## Cs2PbGeI6 in Fm-3m
PET-OMat-S+D3(BJ) (machine-learned potential) results
enthalpy of formation: -1.19 eV per atom

## Nb4TaC2N3 in P-6m2, No. 187
PET-OMat-S (machine-learned potential) results
enthalpy of formation: -0.80 eV per atom

## W2VN3 in C2/m
PBEsol results
enthalpy of formation: -0.41 eV per atom

## Ta3Sn in Pm-3n
PBEsol results
enthalpy of formation: -0.08 eV per atom

## RuCoPt2Si8 in P4mm
PW91 results
remark: doubtful: it includes the strain energy of another functional's geometry
enthalpy of formation: -0.34 eV per atom

## Ga4B2N3P3 in P3m1, No. 156
LDA results
remark: doubtful: it includes the strain energy of another functional's geometry
enthalpy of formation: -0.26 eV per atom

## Fe2PtPd3Ni2 in Pmm2, No. 25
SevenNet-l3i5 (machine-learned potential) results
enthalpy of formation: -0.10 eV per atom

## In3AlSb3As in Pm, No. 6
PBE results
enthalpy of formation: -0.13 eV per atom